First-principles data

Crystal, Case, Method, Remark, Result
adsorbed W monomer on a pseudomorphic Nb double layer on Mo(110), -, r2SCAN+rVV10, not checked against measurements; the added element's arrangement is assumed, hopping diffusion barrier in the easiest direction 0.393 eV
amorphous In-Ga oxide (In:Ga = 1:2), "O atom (bonded to 1 In and 2 Ga; 2.99 Å from the defect) at an O vacancy holding one H (charge +1; as H on metal; the missing O was bonded to 1 In and 2 Ga; nearest metals Ga at 1.7 Å, In at 2.0 Å, Ga at 2.6 Å, Ga at 3.3 Å and In at 3.4 Å)", LAK on r2SCAN geometries, such values missed their lab check; a learned potential made the glass, quadrupole coupling C_Q of ¹⁷O 5.21 MHz
amorphous Ga-Zn mixed oxide with a molar Ga-to-Zn ratio of 5:1, "Ga atom (bonded to 4 O; 3.74 Å from the defect) at an O vacancy holding one H (charge +1; as H on metal; the missing O was bonded to 3 Ga; nearest metals Ga at 1.9 Å, Ga at 2.0 Å, Ga at 2.3 Å, Ga at 3.4 Å and Ga at 3.4 Å)", DFT (r2SCAN), such values missed their lab check; a learned potential made the glass, quadrupole coupling C_Q of ⁷¹Ga 12.1 MHz; field-gradient asymmetry η 0.86
F transfer to the surface (WF6* → WF5* + F*) on the Si-terminated (112) slab of tetragonal WSi2 with a preadsorbed Cl layer of 6.4 atoms nm⁻², 1.24 nm² cell, r2SCAN+rVV10//rev-vdW-DF2, the same calculation in rev-vdW-DF2 missed its lab check on clean surfaces' barriers; the surface itself rearranges; the layer has a lower arrangement that the search missed; may include a further rebuilding of the surface, activation barrier from the adsorbed reactant 0.49 eV
a free-standing (110) film of 6 cation layers cut from rutile (P42/mnm) GeO2, "2×1 cell, bare, doped with 2 Al for Ge and 1 O vacancy per 36 Å² cell, dopants in the middle layers", r2SCAN on r2SCAN+rVV10 geometries, not checked against measurements, solution energy (taking up corundum and giving off rutile GeO2) 0.720 eV per Al; magnitude of the change on doping in the vacuum-level step 0.05 eV
polar orthorhombic (Pca21) ZrO2 with Zn on 6.25% of the cation sites and W on 6.25% of the cation sites, "stress-free, one quasi-random Zr28Zn2W2O64 cell", DFT (r2SCAN), not checked against measurements, lattice constant a 5.284 Å; lattice constant b 5.049 Å; lattice constant c 5.084 Å
diffusion of the pair of substitutional Mo and a vacancy on Si sites along the (131) twin boundary in C54 TiSi2, with a the shortest axis and c the longest, DFT (PBEsol), not checked against measurements, "migration barrier (along [10-1]) 1.75 eV; migration barrier (in the plane, perpendicular to [10-1]) 2.51 eV; migration barrier in the easiest direction minus the bulk's 0.45 eV; migration barrier in the easiest direction minus the bulk's, plus the segregation energy -1.28 eV"
pristine (-111) facet of m-HfO2, "C atom (bonded to O, and to Hf of the surface) of intact adsorbed CO, coverage 0.76 per nm²", r2SCAN on r2SCAN+rVV10 geometries, -, Bader charge of C (ground state) 1.12 e
ferroelectric Bi2O9SrTa2, Mn in an interstitial position, r2SCAN with HSE06 band edges, a lower state may be missing; such peaks were too low in GaN, emission peak if radiative (electron capture at charge +4) 1.11 eV
sinoite (N2OSi2), "defect pair of C substituting for N and N on the O site, charge -1, spin 1/2, about C1 symmetry, nucleus: Si with 1 O at 1.63 Å, 2 N at 1.72 to 1.74 Å and 1 C at 1.79 Å, 1.79 Å from the atom with the most spin", DD-PBE0 on HSE06 geometries, the isotropic part lacks core polarization, isotropic ²⁹Si hyperfine coupling a 39.4 MHz; axial ²⁹Si hyperfine coupling b (A∥ = a + 2b) -1.68 MHz
tetragonal rutile O2Sn, "defect pair of In substituting for Sn and H in an interstitial position, charge +1, spin 1/2, about C1 symmetry, nucleus: O with 2 Sn at 2.17 to 2.18 Å and 1 In at 2.30 Å, with the most spin", hybrid DFT (HSE06), -, isotropic ¹⁷O hyperfine coupling a -52.1 MHz; axial ¹⁷O hyperfine coupling b (A∥ = a + 2b) -132 MHz; quadrupole coupling eQVzz/h of ¹⁷O -13.6 MHz; field-gradient asymmetry η 0.28; net spin on the atom (in its Voronoi cell) 0.901 electrons; net s spin on the atom (in its PAW sphere) 0.013 electrons
the gas-phase protolysis Ta(NH2)2I3 + NH3 → Ta(NH2)3I2 + HI, -, ωB97M-V//ωB97X-D3(BJ), -, Eckart tunneling factor at the highest transition state (100 °C) 1; Eckart tunneling factor at the highest transition state (200 °C) 1; Eckart tunneling factor at the highest transition state (300 °C) 1; Eckart tunneling factor at the highest transition state (400 °C) 1